Compound & Case & Method & Remark & ⁷¹Ga quadrupole coupling C_Q (eQV_zz/h) [MHz] & Asymmetry parameter of the nuclear quadrupole interaction \\
\hline
a-InGaZnO4 obtained at a quenching rate of 270 K ps⁻¹ & Ga atom (with a share of the trapped electrons; neighbours O at 1.89, 1.90 and 1.91 Å; nearest metal Ga at 2.37 Å; 2.28 Å from the defect) at interstitial H (charge -1; as a hydroxyl; nearest metals Ga at 2.3 Å, Ga at 2.6 Å, In at 2.9 Å, Ga at 2.9 Å and Zn at 3.0 Å) & HSE06 on r2SCAN geometries & such values missed their lab check; a learned potential made the glass; metals trap two of the electrons, and in HSE06 such forms are almost never as stable as charge +1; includes a lasting rearrangement of the glass & -18.8 & 0.30 \\